Formula & Symmetry & Case & Functional & Remark & Result \\
\hline
CNNbZr & R3m, no. 160 & - & optB88-vdW & - & density of states N(E) averaged over approximately E$_{F}$ ± 0.2 eV 0.333 states/eV per atom; mean carrier speed at the Fermi energy 6.613 10⁵ m/s \\
NbW & Pm-3m & - & DFT-PBE & - & density of states N(E) averaged over approximately E$_{F}$ ± 0.2 eV 0.611 states/eV per atom; mean carrier speed at the Fermi energy 7.888 10⁵ m/s; Hill shear modulus 80.99 GPa; VRH-averaged elastic modulus E 218.4 GPa; energy per atom referenced to the Cmmm structure 4.49 meV atom⁻¹ \\
Al$_{2}$CoRu & P2$_{1}$, no. 4 & -1.5% biaxial strain parallel to (100) & DFT-PBEsol & - & density of states N(E) averaged over approximately E$_{F}$ ± 0.2 eV 0.746 states/eV per atom \\
Au$_{2}$Th & P6/mmm, no. 191 & pressurized to 1.5 GPa & WC & - & density of states N(E) averaged over approximately E$_{F}$ ± 0.2 eV 0.614 states/eV per atom; mean carrier speed at the Fermi energy 4.849 10⁵ m/s \\
Cd$_{3}$Lu & Fm-3m, no. 225 & pressurized to 3 GPa & DFT (LDA) & - & density of states N(E) averaged over approximately E$_{F}$ ± 0.2 eV 0.330 states/eV per atom; mean carrier speed at the Fermi energy 8.533 10⁵ m/s \\
SnHgS2 & P4/mmm & - & DFT-PBE & - & density of states N(E) averaged over approximately E$_{F}$ ± 0.2 eV 0.229 states/eV per atom \\
PtSe$_{2}$Te$_{4}$Ti$_{2}$ & P3m1, no. 156 & -1.5% uniaxial strain parallel to [11-20] & optB88-vdW & - & density of states N(E) averaged over approximately E$_{F}$ ± 0.2 eV 0.453 states/eV per atom \\
PtTe & P42/mmc & - & SCAN & - & density of states N(E) averaged over approximately E$_{F}$ ± 0.2 eV 0.087 states/eV per atom \\
CoRu & Pm-3m, no. 221 & - & RPBE & - & density of states N(E) averaged over approximately E$_{F}$ ± 0.2 eV 1.630 states/eV per atom; mean carrier speed at the Fermi energy 3.300 10⁵ m/s; spin polarization near E$_{F}$ -48.58 %; maximum local spin moment 1.355 μ_B \\
Cu$_{2}$GaIr & Fm-3m, no. 225 & pressurized to 10 GPa & DFT-PBE & - & density of states N(E) averaged over approximately E$_{F}$ ± 0.2 eV 0.428 states/eV per atom; mean carrier speed at the Fermi energy 7.051 10⁵ m/s \\
ZrTiSe4 & - & sheet & DFT (LDA) & doubtful & density of states N(E) averaged over approximately E$_{F}$ ± 0.2 eV 0.186 states/eV per atom \\
C$_{3}$NbTa$_{2}$ & I4/mmm, no. 139 & - & DFT-PBEsol & - & density of states N(E) averaged over approximately E$_{F}$ ± 0.2 eV 0.280 states/eV per atom; Hill shear modulus 217.4 GPa; VRH-averaged elastic modulus E 536.7 GPa; c$_{11}$ 622.6 GPa; c$_{12}$ 277.3 GPa; c$_{13}$ 121.4 GPa \\
Bi3Sb2Te5 & R-3m & - & DFT-PBE & - & density of states N(E) averaged over approximately E$_{F}$ ± 0.2 eV 0.561 states/eV per atom \\
B2 CoAl & Pm-3m & - & DFT-PBEsol & - & density of states N(E) averaged over approximately E$_{F}$ ± 0.2 eV 0.418 states/eV per atom; mean carrier speed at the Fermi energy 3.232 10⁵ m/s \\
Mo$_{3}$P$_{2}$Ru$_{3}$ & Pm, no. 6 & - & DFT (LDA) & - & density of states N(E) averaged over approximately E$_{F}$ ± 0.2 eV 0.740 states/eV per atom \\
half-Heusler AuMgSn & F-43m, no. 216 & - & DFT-PBEsol & - & density of states N(E) averaged over approximately E$_{F}$ ± 0.2 eV 0.334 states/eV per atom; mean carrier speed at the Fermi energy 10.35 10⁵ m/s \\
Al3In & I4/mmm & +1% biaxial strain in the (001) plane & RPBE & - & density of states N(E) averaged over approximately E$_{F}$ ± 0.2 eV 0.452 states/eV per atom; mean carrier speed at the Fermi energy 13.44 10⁵ m/s \\
CoPtRuSi$_{6}$ & Imm2, no. 44 & +1% biaxial strain parallel to (100) & DFT (r2SCAN) & - & density of states N(E) averaged over approximately E$_{F}$ ± 0.2 eV 0.376 states/eV per atom \\
Mo$_{2}$Ta$_{2}$W & I4mm, no. 107 & +1.5% biaxial strain parallel to (001) & WC & - & density of states N(E) averaged over approximately E$_{F}$ ± 0.2 eV 0.518 states/eV per atom \\
B2NAs & P-6m2 & on the lattice of B2NP & DFT (LDA) & - & density of states N(E) averaged over approximately E$_{F}$ ± 0.2 eV 0.002 states/eV per atom \\
AuPd$_{5}$Sn$_{2}$ & Amm2, no. 38 & - & WC+SOC & - & density of states N(E) averaged over approximately E$_{F}$ ± 0.2 eV 0.374 states/eV per atom \\
C$_{3}$GeSi$_{4}$ & Pm, no. 6 & -2% biaxial strain parallel to (001) & DFT-PBEsol & - & density of states N(E) averaged over approximately E$_{F}$ ± 0.2 eV 0.123 states/eV per atom; total energy per atom referenced to zero strain 8.252 meV atom⁻¹; ⟨σ$_{∥}$⟩ (tension positive) -5.502 GPa \\
ordered W$_{0.5}$Mo$_{0.5}$N & Pmm2, no. 25 & -1.2% uniaxial strain parallel to [001] & DFT-PBEsol & - & density of states N(E) averaged over approximately E$_{F}$ ± 0.2 eV 0.505 states/eV per atom; mean carrier speed at the Fermi energy 5.639 10⁵ m/s; total energy per atom referenced to zero strain 2.547 meV atom⁻¹; uniaxial stress σ (positive in tension) -6.590 GPa \\
VWS2Se2 & - & sheet & DFT-PBEsol & - & density of states N(E) averaged over approximately E$_{F}$ ± 0.2 eV 0.467 states/eV per atom \\
Ag$_{3}$Al$_{3}$Ni$_{2}$ & P4mm, no. 99 & - & DFT (r2SCAN) & - & density of states N(E) averaged over approximately E$_{F}$ ± 0.2 eV 0.356 states/eV per atom \\
Ni$_{2}$Si$_{2}$Y & I4/mmm, no. 139 & +2.25% biaxial strain parallel to (001) & DFT-PBEsol & - & density of states N(E) averaged over approximately E$_{F}$ ± 0.2 eV 0.564 states/eV per atom; total energy per atom referenced to zero strain 10.06 meV atom⁻¹; ⟨σ$_{∥}$⟩ (tension positive) 4.785 GPa \\
NbMoS4 & P-6m2 & +0.5% uniaxial strain along [1-100] & DFT (r2SCAN) & - & density of states N(E) averaged over approximately E$_{F}$ ± 0.2 eV 0.418 states/eV per atom \\
BaNi$_{4}$PbSi$_{2}$ & P-6m2, no. 187 & - & DFT-PBE & - & density of states N(E) averaged over approximately E$_{F}$ ± 0.2 eV 0.699 states/eV per atom \\
CoFePd$_{2}$ & Fm-3m, no. 225 & - & DFT-PBE & - & density of states N(E) averaged over approximately E$_{F}$ ± 0.2 eV 1.441 states/eV per atom; mean carrier speed at the Fermi energy 2.276 10⁵ m/s; spin polarization near E$_{F}$ -86.49 %; maximum local spin moment 3.070 μ_B \\
ordered InGa$_{0.5}$Al$_{0.5}$Se$_{3}$ & R3, no. 146 & - & PBEsol+D3 & doubtful & density of states N(E) averaged over approximately E$_{F}$ ± 0.2 eV 0.013 states/eV per atom \\
mercury selenide & P6$_{3}$/mmc, no. 194 & - & DFT-PBE & - & density of states N(E) averaged over approximately E$_{F}$ ± 0.2 eV 0.317 states/eV per atom; mean carrier speed at the Fermi energy 5.091 10⁵ m/s \\
ordered Mg$_{0.5}$Cd$_{0.5}$CoO$_{2}$ & R3m, no. 160 & - & vdW-DF-C09 & - & density of states N(E) averaged over approximately E$_{F}$ ± 0.2 eV 0.624 states/eV per atom; spin polarization near E$_{F}$ -76.21 %; maximum local spin moment 2.454 μ_B \\